Calculated properties

| Compound | Symmetry | Case | Theory | Remark | Result |
|---|---|---|---|---|---|
| Ti4O5 | I4/m | Br substituting for O (4-fold site), 1 in 20 | LDA | - | density of electronic states g(E) within roughly 0.4 eV on either side of the Fermi level 0.438 states/eV per atom |
| PtNi3Si4 | P21/m, No. 11 | - | r2SCAN+rVV10 | - | density of electronic states g(E) within roughly 0.4 eV on either side of the Fermi level 0.267 states/eV per atom |
| Y8BTe4Se3 | R-3m, No. 166 | iodine on the tellurium site (site 1 of 2), 1 in 8 | HSE12s | - | density of electronic states g(E) within roughly 0.4 eV on either side of the Fermi level 0.324 states/eV per atom |
| Ti2RuZn | P4/mmm, No. 123 | nickel on the zinc site, 1 in 8 | LDA | - | density of electronic states g(E) within roughly 0.4 eV on either side of the Fermi level 0.682 states/eV per atom |
| V5Ni | C2/m | - | TM | - | density of electronic states g(E) within roughly 0.4 eV on either side of the Fermi level 1.212 states/eV per atom |
| Ba2Pt5Ga4 | Fmmm, No. 69 | silicon on the gallium site, 1 in 12 | HSE06 | - | density of electronic states g(E) within roughly 0.4 eV on either side of the Fermi level 0.308 states/eV per atom |
| 2H-NbS2 | P63/mmc | Rh substituting for Nb, 1 in 8 | AM05+U+SOC | - | density of electronic states g(E) within roughly 0.4 eV on either side of the Fermi level 0.460 states/eV per atom |
| HfNbSn2S8 | P3m1, No. 156 | bismuth on the tin site (site 2 of 2), 1 in 6 | HSE06+D3(BJ) | - | density of electronic states g(E) within roughly 0.4 eV on either side of the Fermi level 0.203 states/eV per atom |
| Y2Ru2BSi2 | C2/m, No. 12 | gallium on the boron site, 1 in 4 | HSE06 | - | density of electronic states g(E) within roughly 0.4 eV on either side of the Fermi level 0.316 states/eV per atom |
| Sc2SnAs | R-3m, No. 166 | neutral scandium-on-tin antisite defect, 28-atom cell | r2SCAN+SOC | - | density of electronic states g(E) within roughly 0.4 eV on either side of the Fermi level 0.563 states/eV per atom |
| Zr5Sb3P | P63/mcm | neutral N interstitial, 36-atom cell | BEEF-vdW | - | density of electronic states g(E) within roughly 0.4 eV on either side of the Fermi level 0.553 states/eV per atom |
| Ca3Cu7Ga2 | C2/m | - | r2SCAN+SOC | - | density of electronic states g(E) within roughly 0.4 eV on either side of the Fermi level 0.444 states/eV per atom |
| FeCo5Al6 | Cmmm, No. 65 | neutral boron interstitial, 36-atom cell | EV93 | - | density of electronic states g(E) within roughly 0.4 eV on either side of the Fermi level 0.384 states/eV per atom |
| CaPt2AuO6 | C2/m, No. 12 | boron on the oxygen site (3-fold site), 1 in 18 | HSE06 | - | density of electronic states g(E) within roughly 0.4 eV on either side of the Fermi level 0.133 states/eV per atom |
| Co3NiAu2Cu2N2 | Fmmm, No. 69 | - | TASK | - | density of electronic states g(E) within roughly 0.4 eV on either side of the Fermi level 0.473 states/eV per atom; spin polarisation of the electronic states near the Fermi level -55.84 %; largest local magnetic moment (spin contribution) 1.773 μ_B |
| WCrB2 (110) surface | I41md, No. 109 | 4.3 Å film | HISS | - | density of electronic states g(E) within roughly 0.4 eV on either side of the Fermi level 0.313 states/eV per atom |
| La5AuSn2 | Pbam, No. 55 | antimony on the tin site, 25% Sb | HSE06 | - | density of electronic states g(E) within roughly 0.4 eV on either side of the Fermi level 0.771 states/eV per atom |
| Sc3Ni4Ge2Si2 | Immm, No. 71 | - | r2SCAN | - | density of electronic states g(E) within roughly 0.4 eV on either side of the Fermi level 0.477 states/eV per atom |
| FeCoAl | P3m1 | neutral Fe vacancy (14-fold site), 36-atom cell | PBEsol | - | density of electronic states g(E) within roughly 0.4 eV on either side of the Fermi level 0.766 states/eV per atom; spin polarisation of the electronic states near the Fermi level 2.46 %; net spin magnetic moment per cell 25.05 μ_B; largest local magnetic moment (spin contribution) 2.534 μ_B |
| Ta6V7 | R-3m, No. 166 | - | HSEsol | - | density of electronic states g(E) within roughly 0.4 eV on either side of the Fermi level 0.713 states/eV per atom |
| Mn4ZnN3 | P63/mmc, No. 194 | cadmium on the zinc site, 16.7% Cd | r2SCAN+rVV10 | - | density of electronic states g(E) within roughly 0.4 eV on either side of the Fermi level 0.486 states/eV per atom; spin polarisation of the electronic states near the Fermi level 9.32 %; net spin magnetic moment per cell 84.85 μ_B; largest local magnetic moment (spin contribution) 3.496 μ_B |
| MgZrPdZn | F-43m, No. 216 | neutral zirconium-on-magnesium antisite defect, 32-atom cell | HISS | doubtful: the average over energy may be far from the value at the Fermi level itself, and can even change the other way | density of electronic states g(E) within roughly 0.4 eV on either side of the Fermi level 0.358 states/eV per atom |
| L12 TaRh3 | - | iron on the rhodium site, 1 in 24 | HSE06 | - | density of electronic states g(E) within roughly 0.4 eV on either side of the Fermi level 0.368 states/eV per atom; spin polarisation of the electronic states near the Fermi level 9.52 %; net spin magnetic moment per cell 2.426 μ_B; largest local magnetic moment (spin contribution) 3.244 μ_B |
| V2ZnN | P63/mmc, No. 194 | neutral vanadium vacancy, 32-atom cell | r2SCAN | - | density of electronic states g(E) within roughly 0.4 eV on either side of the Fermi level 0.634 states/eV per atom |